Computed values

- In2AsP [P3m1]: B3PW91 calculated band gap 1.00 eV